Calculated properties

With r2SCAN meta-GGA, we obtain for Zr3Pt4Zn2 (C2/m) an unscreened plasma frequency of 2.97 eV, a √⟨v_F²⟩ of 3.16 ×10⁵ m/s, a ρ0λ product of 18.7 ×10⁻¹⁶ Ω m², a min. plasma freq. of 2.62 eV, a highest plasma frequency ωp in any direction of 3.39 eV and a best-axis ρλ of 14.8 ×10⁻¹⁶ Ω m².

With r2SCAN meta-GGA, we obtain for Cu2Au4AlSn (R-3m) an unscreened plasma frequency of 7.47 eV, a √⟨v_F²⟩ of 11.9 ×10⁵ m/s, a ρ0λ product of 10.8 ×10⁻¹⁶ Ω m², a min. plasma freq. of 7.44 eV, a highest plasma frequency ωp in any direction of 7.52 eV and a best-axis ρλ of 10.7 ×10⁻¹⁶ Ω m².

With r2SCAN meta-GGA, we obtain for MgHf2N3 (#62) an unscreened plasma frequency of 4.89 eV, a √⟨v_F²⟩ of 8.08 ×10⁵ m/s, a ρ0λ product of 17.6 ×10⁻¹⁶ Ω m², a min. plasma freq. of 4.07 eV, a highest plasma frequency ωp in any direction of 6.11 eV and a best-axis ρλ of 12.0 ×10⁻¹⁶ Ω m².

Calculations on ZnIn2Sn (#123) with r2SCAN meta-GGA yield an unscreened plasma frequency of 10.25 eV, a √⟨v_F²⟩ of 15.1 ×10⁵ m/s, a ρ0λ product of 7.40 ×10⁻¹⁶ Ω m², a min. plasma freq. of 9.28 eV, a highest plasma frequency ωp in any direction of 10.70 eV and a best-axis ρλ of 6.77 ×10⁻¹⁶ Ω m².

With r2SCAN meta-GGA, we obtain for Ca2Pd5Sn3 (#36) an unscreened plasma frequency of 3.29 eV, a √⟨v_F²⟩ of 4.76 ×10⁵ m/s, a ρ0λ product of 22.6 ×10⁻¹⁶ Ω m², a min. plasma freq. of 2.07 eV, a highest plasma frequency ωp in any direction of 4.22 eV and a best-axis ρλ of 13.7 ×10⁻¹⁶ Ω m².

With r2SCAN meta-GGA, we obtain for ordered Hf0.5Ti0.5PdCuIn (#115) an unscreened plasma frequency of 3.62 eV, a √⟨v_F²⟩ of 4.42 ×10⁵ m/s, a ρ0λ product of 17.5 ×10⁻¹⁶ Ω m², a min. plasma freq. of 3.50 eV, a highest plasma frequency ωp in any direction of 3.67 eV and a best-axis ρλ of 16.9 ×10⁻¹⁶ Ω m².

Calculations on Y2Pt6B (R-3m) with r2SCAN meta-GGA yield an unscreened plasma frequency of 3.64 eV, a √⟨v_F²⟩ of 6.35 ×10⁵ m/s, a ρ0λ product of 24.9 ×10⁻¹⁶ Ω m², a min. plasma freq. of 3.22 eV, a highest plasma frequency ωp in any direction of 4.36 eV and a best-axis ρλ of 18.3 ×10⁻¹⁶ Ω m².

Calculations on Cu2Au (#62) with r2SCAN meta-GGA yield an unscreened plasma frequency of 7.53 eV, a √⟨v_F²⟩ of 10.2 ×10⁵ m/s, a ρ0λ product of 9.37 ×10⁻¹⁶ Ω m², a min. plasma freq. of 6.92 eV, a highest plasma frequency ωp in any direction of 8.14 eV and a best-axis ρλ of 8.41 ×10⁻¹⁶ Ω m².

Calculations on Ca2RuOsO6 (#11) with r2SCAN meta-GGA yield an unscreened plasma frequency of 1.74 eV, a √⟨v_F²⟩ of 3.58 ×10⁵ m/s, a ρ0λ product of 63.1 ×10⁻¹⁶ Ω m², a min. plasma freq. of 0.77 eV, a highest plasma frequency ωp in any direction of 2.75 eV and a best-axis ρλ of 26.6 ×10⁻¹⁶ Ω m².

With r2SCAN meta-GGA, we obtain for YRhC2 (Amm2) an unscreened plasma frequency of 2.49 eV, a √⟨v_F²⟩ of 4.14 ×10⁵ m/s, a ρ0λ product of 34.2 ×10⁻¹⁶ Ω m², a min. plasma freq. of 2.17 eV, a highest plasma frequency ωp in any direction of 3.02 eV and a best-axis ρλ of 23.0 ×10⁻¹⁶ Ω m².

With r2SCAN meta-GGA, we obtain for Mg3Ir2PdIn3 (#189) an unscreened plasma frequency of 4.91 eV, a √⟨v_F²⟩ of 6.85 ×10⁵ m/s, a ρ0λ product of 14.9 ×10⁻¹⁶ Ω m², a min. plasma freq. of 3.74 eV, a highest plasma frequency ωp in any direction of 5.40 eV and a best-axis ρλ of 13.2 ×10⁻¹⁶ Ω m².

Calculations on LaNiZn (#62) with r2SCAN meta-GGA yield an unscreened plasma frequency of 3.66 eV, a √⟨v_F²⟩ of 3.81 ×10⁵ m/s, a ρ0λ product of 15.0 ×10⁻¹⁶ Ω m², a min. plasma freq. of 2.74 eV, a highest plasma frequency ωp in any direction of 4.42 eV and a best-axis ρλ of 10.4 ×10⁻¹⁶ Ω m².

Calculations on ZrNi3Zn2 (#164) with r2SCAN meta-GGA yield an unscreened plasma frequency of 3.66 eV, a √⟨v_F²⟩ of 3.56 ×10⁵ m/s, a ρ0λ product of 13.9 ×10⁻¹⁶ Ω m², a min. plasma freq. of 2.54 eV, a highest plasma frequency ωp in any direction of 4.11 eV and a best-axis ρλ of 11.3 ×10⁻¹⁶ Ω m².

Calculations on U2Pd2In (#127) with r2SCAN meta-GGA yield an unscreened plasma frequency of 2.64 eV, a √⟨v_F²⟩ of 2.46 ×10⁵ m/s, a ρ0λ product of 19.9 ×10⁻¹⁶ Ω m², a min. plasma freq. of 2.40 eV, a highest plasma frequency ωp in any direction of 3.06 eV and a best-axis ρλ of 14.7 ×10⁻¹⁶ Ω m².

With r2SCAN meta-GGA, we obtain for Ni9Ge4B2 (#121) an unscreened plasma frequency of 2.91 eV, a √⟨v_F²⟩ of 3.02 ×10⁵ m/s, a ρ0λ product of 19.0 ×10⁻¹⁶ Ω m², a min. plasma freq. of 2.15 eV, a highest plasma frequency ωp in any direction of 4.01 eV and a best-axis ρλ of 10.7 ×10⁻¹⁶ Ω m².

Calculations on MnNiPt3 (#63) with r2SCAN meta-GGA yield an unscreened plasma frequency of 3.87 eV, a √⟨v_F²⟩ of 3.43 ×10⁵ m/s, a ρ0λ product of 13.8 ×10⁻¹⁶ Ω m², a min. plasma freq. of 2.49 eV, a highest plasma frequency ωp in any direction of 4.45 eV and a best-axis ρλ of 10.6 ×10⁻¹⁶ Ω m².

Calculations on Ba2Ag4Sn3Sb (P-4m2) with r2SCAN meta-GGA yield an unscreened plasma frequency of 4.05 eV, a √⟨v_F²⟩ of 6.05 ×10⁵ m/s, a ρ0λ product of 19.0 ×10⁻¹⁶ Ω m², a min. plasma freq. of 2.69 eV, a highest plasma frequency ωp in any direction of 4.59 eV and a best-axis ρλ of 15.0 ×10⁻¹⁶ Ω m².

With r2SCAN+rVV10, we obtain for Y8Sn3AsTe4 (#166) an unscreened plasma frequency of 2.67 eV, a √⟨v_F²⟩ of 6.30 ×10⁵ m/s, a ρ0λ product of 44.3 ×10⁻¹⁶ Ω m², a min. plasma freq. of 2.62 eV, a highest plasma frequency ωp in any direction of 2.69 eV and a best-axis ρλ of 43.4 ×10⁻¹⁶ Ω m².

With r2SCAN meta-GGA, we obtain for MgZnSi (#216) an unscreened plasma frequency of 1.67 eV, a √⟨v_F²⟩ of 4.78 ×10⁵ m/s and a ρ0λ product of 86.2 ×10⁻¹⁶ Ω m².

Calculations on Sc10In3Sb3 (P-62m) with r2SCAN meta-GGA yield an unscreened plasma frequency of 1.43 eV, a √⟨v_F²⟩ of 1.93 ×10⁵ m/s, a ρ0λ product of 49.6 ×10⁻¹⁶ Ω m², a min. plasma freq. of 1.11 eV, a highest plasma frequency ωp in any direction of 1.57 eV and a best-axis ρλ of 42.4 ×10⁻¹⁶ Ω m².

With r2SCAN meta-GGA, we obtain for Ba2PtInO6 (#225) an unscreened plasma frequency of 1.49 eV, a √⟨v_F²⟩ of 1.56 ×10⁵ m/s, a ρ0λ product of 36.1 ×10⁻¹⁶ Ω m² and a spin polarization of the current of -100 %.

With r2SCAN meta-GGA, we obtain for Sc3Ru (Cmcm) an unscreened plasma frequency of 2.35 eV, a √⟨v_F²⟩ of 2.21 ×10⁵ m/s, a ρ0λ product of 21.1 ×10⁻¹⁶ Ω m², a min. plasma freq. of 1.85 eV, a highest plasma frequency ωp in any direction of 2.84 eV and a best-axis ρλ of 14.9 ×10⁻¹⁶ Ω m².

Calculations on IrCu6Zn10 (#162) with r2SCAN meta-GGA yield an unscreened plasma frequency of 5.46 eV, a √⟨v_F²⟩ of 6.97 ×10⁵ m/s, a ρ0λ product of 12.1 ×10⁻¹⁶ Ω m², a min. plasma freq. of 5.18 eV, a highest plasma frequency ωp in any direction of 5.98 eV and a best-axis ρλ of 10.1 ×10⁻¹⁶ Ω m².

Calculations on Pb2AsI (#166) with r2SCAN+rVV10 yield an unscreened plasma frequency of 0.67 eV, a √⟨v_F²⟩ of 4.32 ×10⁵ m/s, a ρ0λ product of 502 ×10⁻¹⁶ Ω m², a min. plasma freq. of 0.52 eV, a highest plasma frequency ωp in any direction of 0.74 eV and a best-axis ρλ of 441 ×10⁻¹⁶ Ω m².

With r2SCAN meta-GGA, we obtain for AgGeIrO6 (C2/c) an unscreened plasma frequency of 0.67 eV, a √⟨v_F²⟩ of 1.42 ×10⁵ m/s, a ρ0λ product of 164 ×10⁻¹⁶ Ω m², a min. plasma freq. of 0.45 eV, a highest plasma frequency ωp in any direction of 0.80 eV and a best-axis ρλ of 116 ×10⁻¹⁶ Ω m².

With r2SCAN meta-GGA, we obtain for Pt3Sn2Ge2 (#12) an unscreened plasma frequency of 5.45 eV, a √⟨v_F²⟩ of 8.28 ×10⁵ m/s, a ρ0λ product of 14.8 ×10⁻¹⁶ Ω m², a min. plasma freq. of 4.06 eV, a highest plasma frequency ωp in any direction of 6.63 eV and a best-axis ρλ of 10.5 ×10⁻¹⁶ Ω m².

With r2SCAN meta-GGA, we obtain for Ca3Ag3Al8 (Immm) an unscreened plasma frequency of 4.03 eV, a √⟨v_F²⟩ of 6.86 ×10⁵ m/s, a ρ0λ product of 21.6 ×10⁻¹⁶ Ω m², a min. plasma freq. of 3.74 eV, a highest plasma frequency ωp in any direction of 4.24 eV and a best-axis ρλ of 19.2 ×10⁻¹⁶ Ω m².

With r2SCAN meta-GGA, we obtain for Sr2RhIrIn4 (#38) an unscreened plasma frequency of 4.20 eV, a √⟨v_F²⟩ of 5.94 ×10⁵ m/s, a ρ0λ product of 17.4 ×10⁻¹⁶ Ω m², a min. plasma freq. of 3.05 eV, a highest plasma frequency ωp in any direction of 4.79 eV and a best-axis ρλ of 13.1 ×10⁻¹⁶ Ω m².

Calculations on La5PdAg4 (#123) with r2SCAN meta-GGA yield an unscreened plasma frequency of 4.49 eV, a √⟨v_F²⟩ of 4.87 ×10⁵ m/s, a ρ0λ product of 12.7 ×10⁻¹⁶ Ω m², a min. plasma freq. of 4.17 eV, a highest plasma frequency ωp in any direction of 4.65 eV and a best-axis ρλ of 11.6 ×10⁻¹⁶ Ω m².

With r2SCAN+U, we obtain for TlSr4Fe2O9 (#42) an unscreened plasma frequency of 1.45 eV, a √⟨v_F²⟩ of 2.96 ×10⁵ m/s, a ρ0λ product of 87.6 ×10⁻¹⁶ Ω m², a min. plasma freq. of 0.02 eV, a highest plasma frequency ωp in any direction of 1.78 eV and a best-axis ρλ of 58.3 ×10⁻¹⁶ Ω m².

With r2SCAN meta-GGA, we obtain for Mn2GaGe (#107) an unscreened plasma frequency of 3.53 eV, a √⟨v_F²⟩ of 4.99 ×10⁵ m/s, a ρ0λ product of 22.1 ×10⁻¹⁶ Ω m², a min. plasma freq. of 1.15 eV, a highest plasma frequency ωp in any direction of 4.25 eV and a best-axis ρλ of 15.5 ×10⁻¹⁶ Ω m².

With r2SCAN meta-GGA, we obtain for La2Cu7Al3 (#10) an unscreened plasma frequency of 4.36 eV, a √⟨v_F²⟩ of 5.24 ×10⁵ m/s, a ρ0λ product of 14.3 ×10⁻¹⁶ Ω m², a min. plasma freq. of 3.86 eV, a highest plasma frequency ωp in any direction of 4.64 eV and a best-axis ρλ of 13.0 ×10⁻¹⁶ Ω m².